| formula | symmetry | method | remark | electron band mass [mₑ] |
|---|---|---|---|---|
| K₂BaO₂ | P-3m1, no. 164 | r2SCAN meta-GGA | - | 0.44 |
| RbMgCsF₄ | I4mm, no. 107 | rev-vdW-DF2 | - | 0.45 |
| AlNbO4 | F-43m | HSE06 hybrid DFT | - | 0.69 |
| RbCdYBr₃Cl₃ | P1, no. 1 | DFT (PBEsol) | - | 0.61 |
| HfSiS₄ | I4₁/amd, no. 141 | DFT (PBEsol) | - | 0.33 |
| Ca₂CdI₂Br₄ | C2/m, no. 12 | HSE06+D3(BJ) | - | 0.37 |
| Ag₃AlGa₂S₆ | P31m, no. 157 | DFT (PBEsol) | - | 0.33 |
| CdHgZn₂S₄ | P-42m, no. 111 | SOGGA | - | 0.11 |
| CaSnPbTe₃ | Imm2, no. 44 | DFT (PBEsol) | - | 0.13 |
| Pb₃ZnSe₂Te₂ | Amm2, no. 38 | MN15-L | - | 0.20 |
| OsP₄ | C222₁, no. 20 | r2SCAN meta-GGA | - | 0.34 |
| B2Al2P3As | P3m1 | r2SCAN meta-GGA | - | 0.28 |
| K₄SiGeAs₄ | I222, no. 23 | PBEsol+D3(BJ) | - | 1.10 |
| KInW₂O₈ | P-3m1, no. 164 | DFT (PBEsol) | doubtful | 2.87 |
| YK₂BiSeS₃ | Pm, no. 6 | r2SCAN+rVV10 | - | 0.41 |
| AlB4N3P2 | Imm2 | GFN1-xTB (tight binding) | - | 0.59 |
| NaLiS | F-43m, no. 216 | DFT (PBEsol) | - | 0.33 |
| Sr₂HfTe₄ | Pbam, no. 55 | DFT (PBEsol) | doubtful: the gap is so narrow that the bands may be inverted | 0.36 |
| TiSiO₄ | P2/c, no. 13 | r2SCAN+rVV10 | doubtful | 1.70 |
| Cs₂PbCl₂Br₂ | I4/mmm, no. 139 | DFT-LDA | - | 0.32 |
| Pb₃SrO₄ | Cmmm, no. 65 | optB88-vdW | doubtful: the gap is so narrow that the bands may be inverted | 0.11 |
| Sc₂CdO₄ | R3m, no. 160 | DFT-LDA | - | 0.46 |
| K₂NaLiSSe | Pmm2, no. 25 | vdW-DF-C09 | - | 0.28 |
| BaSr₂Mg₂O₅ | C2/m, no. 12 | DFT (PBEsol) | - | 0.59 |